First-principles data

crystal, space group, theory, result
ordered Na0.2Li0.8Cl, #12, r2SCAN, shortest Li–Cl bond length 2.52 Å; shortest Na–Cl bond length 2.70 Å
Cs2 O5 Ti2, #12, r2SCAN, shortest Ti–O bond length 1.72 Å; shortest Cs–O bond length 3.05 Å
Cr1 Pd1 Pt3, #12, r2SCAN, shortest Cr–Pt bond length 2.66 Å; closest Pt–Pt contact distance 2.66 Å; shortest Cr–Pd bond length 2.71 Å
Au6InGe2, C2/m, r2SCAN, shortest Au–Ge bond length 2.57 Å; closest Au–Au contact distance 2.76 Å; shortest Au–In bond length 2.76 Å
Pt1 S4 Ti1, #12, r2SCAN+rVV10, shortest Pt–S bond length 2.39 Å; shortest Ti–S bond length 2.43 Å
Cr3 Hf2 Mo1, #166, r2SCAN, shortest Mo–Cr bond length 2.56 Å; shortest Hf–Cr bond length 3.00 Å
Au5 Ca2 Si2, #123, r2SCAN, closest Si–Si contact distance 2.40 Å; shortest Au–Si bond length 2.49 Å; closest Au–Au contact distance 3.05 Å; shortest Ca–Au bond length 3.05 Å
Ba1 In6 Ni1, #123, r2SCAN, shortest Ni–In bond length 2.77 Å; closest In–In contact distance 2.81 Å; shortest Ba–In bond length 3.62 Å